DFT results

With r2SCAN, we obtain for cubic indium germanate (+1% biaxial strain parallel to (001)) (remark: doubtful) a directionally averaged hole effective mass (harmonic mean) of 1.794 m₀.

Calculations on NaBiTi2O6 (sodium bismuth titanate) (P4mm, #99) with r2SCAN yield a directionally averaged hole effective mass (harmonic mean) of 0.563 m₀ and an energy relative to the P4/mmm phase of -43.20 meV/atom.

Calculations on Cu4In3GaO8 (P-3m1) (+0.75% biaxial strain in the (0001) plane) with PBEsol (remark: doubtful) yield a directionally averaged hole effective mass (harmonic mean) of 2.696 m₀.

Calculations on LaLuAl2O6 (I-42m) (-2% uniaxial strain along [110]) with r2SCAN+rVV10 yield a directionally averaged hole effective mass (harmonic mean) of 1.077 m₀.

With PBEsol, we obtain for Ag5SbS4 (Cmc21) (-2% biaxial strain in the (010) plane) (remark: doubtful) a directionally averaged hole effective mass (harmonic mean) of 0.927 m₀.

Calculations on K2LiS4V (Fddd, #70) (+2% biaxial strain parallel to (001), zero out-of-plane strain) with PBEsol yield a directionally averaged hole effective mass (harmonic mean) of 1.776 m₀, an energy relative to the unstrained structure of 1.836 meV/atom and a mean in-plane stress σ_∥ (positive = tensile) of 0.798 GPa.

With PBE, we obtain for Sr2ZnP2 (Ibam) a directionally averaged hole effective mass (harmonic mean) of 0.407 m₀.

With PBE, we obtain for C5Si4Sn (R3m, #160) (-1% biaxial strain parallel to (0001)) a directionally averaged hole effective mass (harmonic mean) of 0.609 m₀, an energy relative to the unstrained structure of 3.681 meV/atom and a mean in-plane stress σ_∥ (positive = tensile) of -5.088 GPa.